low-density amorphous InGaZnO4 (4.75 g/cm³), O atom (bonded to 3 In and 1 Zn; 3.02 Å from the defect) at an O vacancy holding one H (charge +1; as H on metal; the missing O was bonded to 1 In, 1 Ga and 1 Zn; nearest metals In at 2.0 Å, Zn at 2.0 Å, Ga at 3.4 Å, In at 3.6 Å and Zn at 4.1 Å)
functional: DFT (r2SCAN)
remark: such values missed their lab check; a learned potential made the glass
¹⁷O quadrupole coupling C_Q (eQV_zz/h): 2.43 MHz
quadrupolar asymmetry: 0.81